DFT results

Formula & Symmetry & System & Theory & Remark & Result \\
\hline
Ba2Ca7 & P-31m & - & DFT-r2SCAN & - & density of states within about 0.2 eV of the Fermi energy 1.260 states/eV per atom \\
AgIn$_{5}$ & - & film with its surfaces parallel to the (010) planes, thickness ~13 Å, Pb replacing the outermost In atoms & MS0 & doubtful & density of states within about 0.2 eV of the Fermi energy 0.438 states/eV per atom \\
Zr$_{2}$TiGe$_{2}$ & P4/mbm, No. 127 & (100) surface plane, thickness t = 10.4 Å & r2SCAN+SOC & - & density of states within about 0.2 eV of the Fermi energy 1.023 states/eV per atom \\
Sc$_{4}$RhPd$_{2}$Ga & R-3m, No. 166 & - & HISS & - & density of states within about 0.2 eV of the Fermi energy 0.338 states/eV per atom \\
Sc$_{2}$Cu$_{2}$Sn & P4/mbm, No. 127 & (101) surface plane, thickness t = 4.7 Å & DFT-r2SCAN & - & density of states within about 0.2 eV of the Fermi energy 0.963 states/eV per atom \\
AuAg$_{3}$In$_{8}$ & Pm-3m, No. 221 & (111) surface plane, thickness t = 7.6 Å & DFT-PBEsol & doubtful & density of states within about 0.2 eV of the Fermi energy 0.290 states/eV per atom \\
Cu6Al & R-3m & (0001) surface, 14.3 Å film & WC & - & density of states within about 0.2 eV of the Fermi energy 0.336 states/eV per atom \\
HfV$_{6}$Sn$_{6}$ & P6/mmm, No. 191 & (10-11) surface plane, thickness t = 8.3 Å & DFT-PBEsol & - & density of states within about 0.2 eV of the Fermi energy 0.749 states/eV per atom \\
Ag$_{5}$Se & P-62m, No. 189 & (10-10) surface plane, thickness t = 17.5 Å & DFT (LDA) & - & density of states within about 0.2 eV of the Fermi energy 0.276 states/eV per atom \\
Ti2Co2Cu & P4/mbm & - & DFT (LDA) & - & density of states within about 0.2 eV of the Fermi energy 0.847 states/eV per atom \\
Y$_{4}$AuAl$_{3}$ & P4/mmm, No. 123 & (110) surface plane, thickness t = 10.1 Å & TM & - & density of states within about 0.2 eV of the Fermi energy 0.684 states/eV per atom \\
PtNi$_{6}$ & R-3m, No. 166 & - & DFT-PBEsol & - & density of states within about 0.2 eV of the Fermi energy 1.639 states/eV per atom; spin polarization near E$_{F}$ -78.14 %; maximum atom-resolved spin moment 0.714 μ_B \\